F-decorated O vacancy near the interface of amorphous Al₂O₃ on amorphous InGaZnO₄, at a depth of 0.7 Å in amorphous InGaZnO₄ from interface 2 by r²SCAN (remark: one site in one model; a lower structure may be missing; includes a wider rearrangement of the stack; not checked against measurements) → Eb(F) referenced to F interstitial 6.3 Å inside a-InGaZnO₄, bound > 0, EF = EC of a-InGaZnO₄ 2.27 eV